Calculated properties

We ran HSE06 hybrid DFT on HfO4Sn (P-421m) (SL with (m, n) = (2, 2)) and found that its calculated energy band gap is 4.4 eV. When Cd3SnZn2 (P4/mmm) is calculated with HISS, the calculated energy band gap is 0.0 eV. When KLaZr2O6 (P4/mmm) is calculated with HSE06 hybrid DFT, the calculated energy band gap is 4.6 eV. In the lab, unstrained SZn (2H, P63mc) shows a band gap of 3.91 eV (2 K, gap at Gamma). We ran M05-2X on hexagonal SZn (uniaxially strained by -3% along [1-100]) and found that its calculated energy band gap is 5.7 eV. We ran HSE06 hybrid DFT on CoFeGaRh (Pmmm) and found that its calculated energy band gap is 0.0 eV. We ran HSEsol on AuGe4Ni4PdRh2 (I4mm) (+0.8% isotropic strain within the (001) plane) and found that its calculated energy band gap is 0.0 eV. We ran HSE06 hybrid DFT on Pb2SSe2Zn (Imm2) and found that its calculated energy band gap is 1.4 eV. We ran HSE06 hybrid DFT on L12 Co3Ta (+2.4% (111) biaxial strain, out-of-plane dimension fixed) and found that its calculated energy band gap is 0.0 eV. We ran HSE06 hybrid DFT on PtRh2W3 (P3m1) and found that its calculated energy band gap is 0.0 eV. When BiCl6MgTl (P312) (+1.2% isotropic strain within the (11-20) plane) is calculated with r²SCAN+rVV10+SOC, the calculated energy band gap is 2.8 eV. When C6CdCs2FeN6 (Fm-3m) (pressurized to 8 GPa) is calculated with PBEsol+DMFT, the calculated energy band gap is 4.9 eV. We ran HISS on Ni2InAuSn2 (P-4m2) and found that its calculated energy band gap is 0.0 eV.